When Ti3Mo2 in R-3m is calculated with optB88-vdW, the volume per atom is 16.2 Å3/atom. We ran HSE06 on SnLu₄C₂Sb in P6̄m2 and found that its volume per atom is 20.6 Å3/atom. When AuSr₂Sb in Fm3̄m is calculated with r2SCAN, the volume per atom is 30.7 Å3/atom. When MnSr₂O₂Cl₂ in I4/mmm is calculated with PBEsol, the volume per atom is 17.6 Å3/atom. When MnPtCu2 in I4/mmm is calculated with SevenNet-0 (machine-learned potential), the volume per atom is 13.6 Å3/atom. We ran PBEsol on Nb₂Ti in I4/mmm and found that its volume per atom is 17.1 Å3/atom. When Sn3Pb2S2Se3 in Imm2 is calculated with PBEsol, the volume per atom is 26.1 Å3/atom. When BaSrPdMg in R3m is calculated with r2SCAN, the volume per atom is 38.6 Å3/atom. We ran SevenNet-0 (machine-learned potential) on Cs2NaTlF6 in Fm-3m and found that its volume per atom is 19.3 Å3/atom. We ran r2SCAN on K3NaS4O10 in Pm and found that its volume per atom is 16.4 Å3/atom. We ran PET-OMat-S (machine-learned potential) on La₄O in Pm3̄m and found that its volume per atom is 28.1 Å3/atom. We ran vdW-DF3-opt2 on HfBe2 in P6/mmm and found that its volume per atom is 12.9 Å3/atom.